DFT results

Q: What does ωB97M-V//ωB97X-D3(BJ) give for gaseous MnO2 (name: manganese dioxide) (remark: spin-contaminated)?
A: The O(2p) character of the hole left by vertical ionisation is 35 %, the Mn(3d) character of the hole left by vertical ionisation is 33 %, the Mn(4s) character of the hole left by vertical ionisation is 27 %, the proportion of the orbital vacated on vertical ionisation lying outside the occupied shells of the free atoms is 4 % and the rms radius of the hole orbital for vertical ionization is 1.4 angstrom.

Q: What does r2SCAN+rVV10 give for a substrate-free Hf0.5Zr0.5O2 film with a thickness of 6 cation layers, cut parallel to the (010) plane of the polar Pca21 crystal (polar axis c, Hf and Zr in alternate planes, in-plane lattice relaxed, with areas as cut, bare) (remark: not checked against measurements)?
A: The cation layer 1 effective coordination number (layers numbered from the surface, mean of top and bottom) is 5.4, the cation layer 2 effective coordination number (layers numbered from the surface, mean of top and bottom) is 6.8 and the cation layer 3 effective coordination number (layers numbered from the surface, mean of top and bottom) is 6.9.